Computed values

When AgF₆Na₅ (P2/m) (+2.4% [100] uniaxial strain, lateral dimensions fixed) is calculated with DFT-LDA (remark: doubtful), the reciprocal of the direction-averaged inverse hole effective mass is 8.979 m₀.
We ran GLLB-SC on ordered Ga₀.₅Al₀.₅P (P3m1) and found that its reciprocal of the direction-averaged inverse hole effective mass is 0.388 m₀.
We ran DFT (PBEsol) on zeta-niobium pentoxide (-1.5% uniaxial strain parallel to [100]) (remark: doubtful) and found that its reciprocal of the direction-averaged inverse hole effective mass is 3.270 m₀.
When Cd₇S₅Se₂ (R3m) is calculated with r2SCAN meta-GGA, the reciprocal of the direction-averaged inverse hole effective mass is 0.405 m₀.